Calculated properties

Calculations on a neutral Sb antisite on the Te site (SbTe) (site 4 of 7) in GeBiSb<sub>3</sub>Te<sub>7</sub> (space group #156) (36-atom supercell, referenced to the pure elements) with rev-vdW-DF2 yield a defect formation enthalpy ΔH<sub>f</sub> of 0.83 eV.
Calculations on Ga4TeSSe2 (space group P3m1) with PBE+D3(BJ) yield a heat of formation of -0.50 eV per atom.
With GGA-PBE, we obtain for a Si-on-P substitution (SiP) (site 1 of 2) in niobium monophosphide (space group #44) (doped at 1 in 18, biaxially strained by -3% in the (100) plane) a unit cell dimension a of 3.242 Å, a b of 3.452 Å, a cell length c of 11.09 Å, a mean distance between the dopant and its 6 nearest neighbours of 2.551 Å and a volume change per atom of 0.295 %.
Calculations on P substituting for C in C (space group Fd-3m) (1 in 54) with r²SCAN (remark: doubtful: it includes the strain energy of another functional's geometry) yield a substitutional energy of 6.79 eV.